DFT results

## rhombohedral Ca₂SiCO₆ (space group #155)
MACE-MPA-0 (machine-learned potential) results
bulk modulus B: 65 GPa

## tetragonal WGeSi (space group #107)
DFT (PBEsol) results
bulk modulus B: 212 GPa